Calculated properties

1. Sr3CaAg8 in C2, at 0.5 GPa: DFT-r2SCAN longest center-to-vertex distance in the Ag coordination polyhedron 3.519 Å, relative volume change -1.010 %
2. Ag2BiAsSe4 in Imma, under 3 GPa: DFT-r2SCAN longest center-to-vertex distance in the Ag coordination polyhedron 2.881 Å, relative volume change -4.027 %
3. V4AgAuS8 in Cm, under 3 GPa: DFT-r2SCAN longest center-to-vertex distance in the Ag coordination polyhedron 2.303 Å, relative volume change -4.027 %
4. AgScInAl in Pmmm, -0.75% [010] uniaxial strain: DFT-r2SCAN longest center-to-vertex distance in the Ag coordination polyhedron 3.025 Å, mean strain normal to the load axis 0.223 %
5. LaCuAg3Si2 in Amm2, -3% biaxial strain in the (001) plane: DFT-r2SCAN longest center-to-vertex distance in the Ag coordination polyhedron 2.925 Å, εzz (z normal to the (001) plane) 3.699 %
6. PbAg2GeO4 in I222: DFT-r2SCAN longest center-to-vertex distance in the Ag coordination polyhedron 2.369 Å
7. Pt6Ag2Zn in Fmmm: DFT-r2SCAN longest center-to-vertex distance in the Ag coordination polyhedron 2.856 Å
8. Nb5Ag in Cmmm, +0.8% uniaxial strain along [001]: DFT-r2SCAN longest center-to-vertex distance in the Ag coordination polyhedron 3.398 Å, mean strain normal to the load axis -0.294 %
9. silver tricyanomethanide in Ima2, +1.6% equibiaxial strain in (010): r²SCAN+D3(BJ) longest center-to-vertex distance in the Ag coordination polyhedron 2.244 Å, εzz (z normal to the (010) plane) -3.087 %
10. silver(III) oxide in Fdd2, +2% equibiaxial strain in (100): DFT-r2SCAN longest center-to-vertex distance in the Ag coordination polyhedron 2.052 Å, εzz (z normal to the (100) plane) -1.463 %
11. Co7Ag in Fmm2, +2% equibiaxial strain in (001): DFT-PBEsol longest center-to-vertex distance in the Ag coordination polyhedron 2.608 Å, εzz (z normal to the (001) plane) -1.593 %
12. MnAu6Ag2 in C2/m, -2.4% equibiaxial strain in (100): DFT-r2SCAN longest center-to-vertex distance in the Ag coordination polyhedron 3.039 Å, εzz (z normal to the (100) plane) 3.627 %
13. Ag2ZnSiSe2Te2 in C2, -1% [100] uniaxial strain: DFT-r2SCAN longest center-to-vertex distance in the Ag coordination polyhedron 2.762 Å, mean strain normal to the load axis 0.389 %
14. Ag2Zn2AlGaSe6 in P1, -1.5% [010] uniaxial strain: DFT-HSE06 longest center-to-vertex distance in the Ag coordination polyhedron 2.661 Å, mean strain normal to the load axis 0.499 %
15. Ag4NiIn3 in P2/m, +2% equibiaxial strain in (100): DFT-r2SCAN longest center-to-vertex distance in the Ag coordination polyhedron 3.885 Å
16. Au3Ag2Zn in Cmmm, -1% uniaxial strain along [100]: DFT-r2SCAN longest center-to-vertex distance in the Ag coordination polyhedron 2.998 Å, mean strain normal to the load axis 0.479 %
17. Ag4Au5Zn in P2/m, +0.5% [100] uniaxial strain: DFT-r2SCAN longest center-to-vertex distance in the Ag coordination polyhedron 3.133 Å
18. PdAgCuS4 in Imma: DFT-r2SCAN longest center-to-vertex distance in the Ag coordination polyhedron 2.486 Å
19. Y8CoAg2 in C2/m, +1.5% [001] uniaxial strain: DFT-r2SCAN longest center-to-vertex distance in the Ag coordination polyhedron 3.372 Å, mean strain normal to the load axis -0.499 %
20. Ag5Cu3 in Amm2, -1.6% [010] uniaxial strain: DFT-r2SCAN longest center-to-vertex distance in the Ag coordination polyhedron 3.236 Å, mean strain normal to the load axis 0.625 %
21. Rb2K2AgAuP2 in Pm, +0.75% equibiaxial strain in (010): DFT-HSE06 longest center-to-vertex distance in the Ag coordination polyhedron 2.457 Å, εzz (z normal to the (010) plane) -0.637 %
22. Ba2AgAuIn in Imm2, -1.2% [010] uniaxial strain: DFT-r2SCAN longest center-to-vertex distance in the Ag coordination polyhedron 3.007 Å, mean strain normal to the load axis 0.406 %
23. Ir4AgCu in Amm2, -1.2% [010] uniaxial strain: DFT-r2SCAN longest center-to-vertex distance in the Ag coordination polyhedron 2.789 Å, mean strain normal to the load axis 0.330 %
24. Ag3PSe4 in Pmn21, +0.8% equibiaxial strain in (100): DFT-r2SCAN longest center-to-vertex distance in the Ag coordination polyhedron 3.210 Å, εzz (z normal to the (100) plane) -0.757 %